Calculated properties

Compound; Case; Method; Remark; Result
etch reaction of GeH2(OH)-GeH3 with N(CH3)4⁺/OH⁻ (germanium cluster model, Ge-Ge bond breaking, aqueous); 3 additional explicit water molecules, 1 M preassociated etchant, associative pathway; r2SCAN-D4/SMD//B3LYP-D4; "this method missed its lab check; ωB97M-V's barriers for Ge and SiGe are far above those from measured etch rates"; "activation free energy at 25 °C (largest rise from the reactants or any earlier minimum) 64.4 kJ/mol; log10 of the reaction rate per bond in 1/s from the Eyring equation at 25 °C with the preassociated etchant complex at 1 M 1.5"
aqueous Si-Si hydrolysis in SiGe modeled as the Si(OH)3-Si(SiH3)2GeH3 cluster; associative reaction in pure water with 3 more waters included explicitly, alternative to the lowest route found; PBE0-D3(BJ)/SMD//B3LYP-D4; this method missed its lab check; activation free energy at 25 °C (largest rise from the reactants or any earlier minimum) 72.1 kJ/mol